{"compound": "B-doped Si with a doping level of 10^20.63 cm⁻³ and a growth temperature of 1200 °C", "method": "VASP (PBEsol)", "log₁₀ of the hole density in cm⁻³": 20.63, "acceptor transition level relative to the VBM [eV]": 0.0263, "log10 of the solid solubility limit in atoms/cm³": 20.22, "μ − μ_sat [eV]": 0.194}
{"compound": "InAs with 47% GaAs, doped with 10^17.3 cm⁻³ Be, grown at 500 °C with anion share 0.7", "method": "Our DFT code (r2SCAN)", "log₁₀ of the hole density in cm⁻³": 17.27, "acceptor transition level relative to the VBM [eV]": 0.0173, "μ − μ_sat [eV]": -0.503}
{"compound": "CdTe:Li (50% ZnTe, [Li] = 10^19.3 cm⁻³, growth temperature 1000 °C, anion share 0.9)", "method": "VASP (PBEsol)", "log₁₀ of the hole density in cm⁻³": 19.42, "acceptor transition level relative to the VBM [eV]": 0.0472, "log10 of the solid solubility limit in atoms/cm³": 21.26, "μ − μ_sat [eV]": -0.548}
{"compound": "Li/Ag co-doped CuI (Li: 10^20.7 cm⁻³, Ag: 10^19.5 cm⁻³, growth temperature: 150 °C, anion share: 0.85)", "method": "VASP (PBEsol with hybrid band edges)", "log₁₀ of the hole density in cm⁻³": 18.61, "acceptor transition level relative to the VBM [eV]": 0.150, "log10 of the compensating charge density in cm⁻³": 15.56, "log10 of the solid solubility limit in atoms/cm³": 21.03, "μ − μ_sat [eV]": -0.0280}
{"compound": "AlSb doped to 10^17.5 cm⁻³ with zinc, grown at 400 °C in 10^−1 bar of hydrogen with the anion chemical potential a fraction 0.27 of the way from the anion-poor to the anion-rich limit, and subsequently annealed at 400 °C", "method": "Our DFT code (r2SCAN)", "log₁₀ of the hole density in cm⁻³": 17.43, "μ − μ_sat [eV]": -0.488}
{"compound": "BAs with 15% BP, doped with 10^18.65 cm⁻³ Be, grown at 900 °C with anion share 0.5 and 10^−2 bar of hydrogen, annealed at 900 °C", "method": "VASP (PBEsol with hybrid band edges)", "log₁₀ of the hole density in cm⁻³": 18.54, "acceptor transition level relative to the VBM [eV]": 0.0522, "log10 of the solid solubility limit in atoms/cm³": 19.09, "μ − μ_sat [eV]": -0.211}
{"compound": "GaAs:Be (50% GaP, [Be] = 10^19.9 cm⁻³, growth temperature 1000 °C, anion share 0.35)", "method": "VASP (PBEsol with hybrid band edges)", "log₁₀ of the hole density in cm⁻³": 19.73, "log10 of the solid solubility limit in atoms/cm³": 20.16, "μ − μ_sat [eV]": -0.0585}
{"compound": "Na/Pb co-doped SnS (Na: 10^19.43 cm⁻³, Pb: 10^19.4 cm⁻³, growth temperature: 300 °C, anion share: 1)", "method": "VASP (PBEsol with hybrid band edges)", "log₁₀ of the hole density in cm⁻³": 19.43, "log10 of the compensating charge density in cm⁻³": 12.08, "log10 of the solid solubility limit in atoms/cm³": 19.71, "μ − μ_sat [eV]": -0.0727}
{"compound": "GaAs, doped with 10^16.1 cm⁻³ Cd, grown at 875 °C with anion share 0.5", "method": "Our DFT code (r2SCAN)", "log₁₀ of the hole density in cm⁻³": 16.10, "μ − μ_sat [eV]": -1.25}
{"compound": "Ga-doped Ge with a doping level of 10^20.5 cm⁻³ and a growth temperature of 900 °C", "method": "VASP (PBEsol)", "log₁₀ of the hole density in cm⁻³": 20.50, "acceptor transition level relative to the VBM [eV]": 0.00790, "log10 of the solid solubility limit in atoms/cm³": 20.96}
{"compound": "4H-SiC, doped with 10^19.4 cm⁻³ Ga, grown at 1200 °C with anion share 1", "method": "HSE06 defect energies in mass action", "log₁₀ of the hole density in cm⁻³": 17.35, "μ − μ_sat [eV]": 1.09}
{"compound": "magnesium-doped Cu2O with a dopant concentration of 10^17.7 cm⁻³, grown at 625 °C with anion share 1 and a hydrogen partial pressure of 10^0 bar", "method": "VASP (PBEsol)", "remark": "hydrogen from H2 or its compound with the anion, whichever gives it the lower chemical potential", "log₁₀ of the hole density in cm⁻³": 20.31}
{"compound": "GaSe:Cd ([Cd] = 10^17.23 cm⁻³, growth temperature 700 °C, anion share 1)", "method": "HSE06 defect energies in mass-action equilibrium", "log₁₀ of the hole density in cm⁻³": 15.93, "log10 of the compensating charge density in cm⁻³": 14.22}
{"compound": "aluminum-doped 4H-SiC with a doping concentration of 10^19.35 cm⁻³, grown at 1600 °C and anion share 1", "method": "Our DFT code (r2SCAN)", "log₁₀ of the hole density in cm⁻³": 18.59, "log10 of the compensating charge density in cm⁻³": 13.11, "μ − μ_sat [eV]": -0.516}
{"compound": "WSe2, doped with 10^17.6 cm⁻³ Nb, grown at 650 °C with anion share 0.3", "method": "VASP (PBEsol with hybrid band edges)", "log₁₀ of the hole density in cm⁻³": 17.12, "μ − μ_sat [eV]": -1.05}
{"compound": "WS2 doped to 10^20.23 cm⁻³ with tantalum, grown at 900 °C in 10^−3.5 bar of hydrogen with the anion chemical potential a fraction 0.3 of the way from the anion-poor to the anion-rich limit, and subsequently annealed at 425 °C", "method": "Our DFT code (r2SCAN)", "remark": "hydrogen from H2 or its compound with the anion, whichever gives it the lower chemical potential", "log₁₀ of the hole density in cm⁻³": 20.23, "acceptor transition level relative to the VBM [eV]": 0.110, "log10 of the solid solubility limit in atoms/cm³": 20.69, "μ − μ_sat [eV]": -0.282}
{"compound": "InAs:Mg ([Mg] = 10^20.65 cm⁻³, growth temperature 900 °C, anion share 0.7)", "method": "VASP (PBEsol with hybrid band edges)", "log₁₀ of the hole density in cm⁻³": 11.49, "log10 of the compensating charge density in cm⁻³": 20.27, "log10 of the solid solubility limit in atoms/cm³": 20.38, "μ − μ_sat [eV]": 0.0437}
{"compound": "SnS:Na ([Na] = 10^18.6 cm⁻³, growth temperature 300 °C, anion share 1)", "method": "VASP (PBEsol with hybrid band edges)", "log₁₀ of the hole density in cm⁻³": 18.64, "acceptor transition level relative to the VBM [eV]": 0.00140, "log10 of the solid solubility limit in atoms/cm³": 19.70, "μ − μ_sat [eV]": -0.266}
{"compound": "SnO:Na ([Na] = 10^16.3 cm⁻³, growth temperature 300 °C, anion share 1)", "method": "Our DFT code (r2SCAN)", "log₁₀ of the hole density in cm⁻³": 19.35, "acceptor transition level relative to the VBM [eV]": 0.0606, "μ − μ_sat [eV]": -0.350}
{"compound": "GaP doped to 10^15.6 cm⁻³ with magnesium, grown at 1000 °C in 10^−1 bar of hydrogen with the anion chemical potential a fraction 0.5 of the way from the anion-poor to the anion-rich limit, and subsequently annealed at 475 °C", "method": "Our DFT code (r2SCAN)", "log₁₀ of the hole density in cm⁻³": 15.60, "μ − μ_sat [eV]": -1.21}
{"compound": "Li/S co-doped ZnTe (Li: 10^20.7 cm⁻³, S: 10^19.5 cm⁻³, growth temperature: 1000 °C, anion share: 1)", "method": "VASP (PBEsol)", "log₁₀ of the hole density in cm⁻³": 20.37, "acceptor transition level relative to the VBM [eV]": 0.0447, "log10 of the compensating charge density in cm⁻³": 19.47, "μ − μ_sat [eV]": -0.0783}
{"compound": "diamond (C) synthesized at 1500 °C with boron doping at a level of 10^19.3 cm⁻³", "method": "HSE (25% exact exchange, 33% in cubic BN) defect energies in mass action", "log₁₀ of the hole density in cm⁻³": 17.57, "log10 of the solid solubility limit in atoms/cm³": 19.45, "μ − μ_sat [eV]": -0.0957}
{"compound": "WSe2:As ([As] = 10^18 cm⁻³, growth temperature 600 °C, anion share 0.5)", "method": "VASP (PBEsol)", "log₁₀ of the hole density in cm⁻³": 17.78, "acceptor transition level relative to the VBM [eV]": 0.0789, "μ − μ_sat [eV]": -0.0213}
{"compound": "ZnTe, doped with 10^20.7 cm⁻³ Cu, grown at 1000 °C with anion share 1", "method": "VASP (PBEsol)", "log₁₀ of the hole density in cm⁻³": 20.66, "log10 of the compensating charge density in cm⁻³": 18.42, "log10 of the solid solubility limit in atoms/cm³": 20.63, "μ − μ_sat [eV]": 0.0394}